Calculated properties

When a Fᵢ⁰ center in orthorhombic Cl₁₇PW₆ (Imm2, no. 44) (24-atom supercell) is calculated with HSE12s, the cell spin magnetic moment is 1 μ_B and the largest single-site spin moment (m_max) is 1.324 μ_B.
When a Hf_Ru⁰ center in tetragonal CFeHfRu₂ (P4/mmm, no. 123) (30-atom supercell) is calculated with HSE06 hybrid DFT, the N(E) within ~0.4 eV of E_F is 0.240 states/eV per atom.
When a trigonal Ag₂SeSrTe(112̄0) slab (P3m1, no. 156) (9.0 Å thick film) is calculated with revTPSS, the EA is 3.28 eV.
We ran N12 on a film, in (112̄0) orientation, of C₂Hf₄InSb (film thickness ~8 Å, plane indexed on the ordered lattice) and found that its calculated energy band gap is 0.00 eV.
We ran r2SCAN meta-GGA on a monoclinic Ni₃Pt₄W₂(001) slab (C2/m, no. 12) (15.1 Å thick film) and found that its mean nearest-neighbor separation is 2.565 Å, its separation of the film's two opposite outermost atomic planes is 14.01 Å and its shortest interatomic distance is 2.476 Å.
When monoclinic AgCr₂CuS₆Sb (C2, no. 5) is calculated with M05-2X, the net spin moment is 0.45 μB per atom.
We ran DFT (PBEsol) on tetragonal Co₂FeNi₄Pt (P4mm, no. 99) and found that its N(E) within ~0.4 eV of E_F is 1.092 states/eV per atom, its spin polarization P close to the Fermi level is -47.63 % and its largest single-site spin moment (m_max) is 2.747 μ_B.
We ran DFT (PBEsol) on P substituting for O (next to 1 W) in WO3 (P63/mcm) (1 in 18) (remark: doubtful: the cell isn't fully relaxed) and found that its cell spin magnetic moment is 0.630 μ_B and its largest single-site spin moment (m_max) is 0.318 μ_B.
When a V_Se⁰ center in rhombohedral HgS₃SeZn₃ (R3m, no. 160) (32-atom supercell) is calculated with HSE06 hybrid DFT, the calculated largest energy gap near the Fermi level is 1.983 eV and the calculated gap between the highest occupied and lowest unoccupied levels is 1.983 eV.
We ran r²SCAN+SOC on a Bᵢ⁰ center in monoclinic CHf₂N₃Nb₂ (P2/m, no. 10) (32-atom supercell) and found that its N(E) within ~0.4 eV of E_F is 0.302 states/eV per atom.
We ran DFT (PBEsol) on a La_Au⁰ center in tetragonal AuGeLa₂ (P4/mmm, no. 123) (32-atom supercell) and found that its average displacement of first-nearest-neighbor atoms away from the defect site is 0.152 Å and its largest displacement magnitude among host-lattice atoms is 0.264 Å.
When Ni substituting for Cu in BaCu2O2 (I41/amd) (1 in 12) is calculated with r2SCAN meta-GGA, the calculated largest energy gap near the Fermi level is 1.005 eV and the calculated gap between the highest occupied and lowest unoccupied levels is 1.005 eV.
When a monoclinic Te₄Tl₄Zr(110) slab (C2/m, no. 12) (12.1 Å thick film) is calculated with HSE06 hybrid DFT, the ionization energy is 4.81 eV.
When a trigonal Cl₆LiRb₂Ti(101̄0) slab (P3̄m1, no. 164) (18.1 Å thick film) is calculated with HSE06 hybrid DFT (remark: doubtful: the cells may differ in a second way, such as a distortion that only some of them made, so their differences needn't come from the stated change), the calculated energy band gap is 2.62 eV.
When Ge substituting for Al (next to 3 Ni and 3 Pd) in Zr2PdNi3Al2 (P3m1) (1 in 8) is calculated with HSE06 hybrid DFT (remark: doubtful: it includes the strain energy of another functional's geometry), the substitutional energy is -0.02 eV.
We ran DFT (PBEsol) on trigonal Cu₂LaSi₂Y (P3̄m1, no. 164) and found that its N(E) within ~0.2 eV of E_F is 0.358 states/eV per atom, its polycrystalline shear modulus in the Voigt-Reuss-Hill approximation is 58.36 GPa, its polycrystalline Young's modulus (Hill) is 145.8 GPa, its elastic constant C11 is 200.1 GPa, its elastic constant C12 is 52.80 GPa and its elastic constant C13 is 69.90 GPa.
We ran HISS on monoclinic Co₃Ga₂Sn₂ (C2/m, no. 12) and found that its N(E) within ~0.4 eV of E_F is 0.145 states/eV per atom, its spin polarization P close to the Fermi level is 43.97 % and its largest single-site spin moment (m_max) is 1.677 μ_B.
When tetragonal PtRh₄Ti₅ (P4/mmm, no. 123) is calculated with DFT (PBEsol), the N(E) within ~0.2 eV of E_F is 1.150 states/eV per atom, the polycrystalline shear modulus in the Voigt-Reuss-Hill approximation is 54.15 GPa, the polycrystalline Young's modulus (Hill) is 149.5 GPa, the elastic constant C11 is 282.8 GPa, the elastic constant C12 is 141.8 GPa and the elastic constant C13 is 188.7 GPa.
When a tetragonal Al₂Ru(001) slab (I4/mmm, no. 139) (4.2 Å thick film) is calculated with revTPSS, the E_vac − E_F is 3.38 eV.
When a Sb_Te center (site 1 of 4) in monoclinic PtSTe (Pm, no. 6) (substituted fraction x = 1/8) is calculated with rVV10, the substitutional energy is -0.10 eV.
When a V_In⁰ center (site 5 of 5) in monoclinic Ga₃In₅Se₄Te₄ (Cm, no. 8) (48-atom supercell) is calculated with r²SCAN+D3(BJ), the average displacement of first-nearest-neighbor atoms away from the defect site is 0.136 Å and the largest displacement magnitude among host-lattice atoms is 0.520 Å.
We ran PET-OMat-S (machine-learned potential) on hexagonal Ir₃Y₂Zr (P6₃/mmc, no. 194) and found that its bulk modulus K is 153 GPa.
When CrMn2Co (P4/mmm) is calculated with MACE-MPA-0 (machine-learned potential), the formation energy is -0.03 eV/atom.
We ran MS-B86bl on an Ir_Pt⁰ center in cubic Ir₇Pt (Fm3̄m, no. 225) (32-atom supercell) and found that its N(E) within ~0.4 eV of E_F is 0.990 states/eV per atom.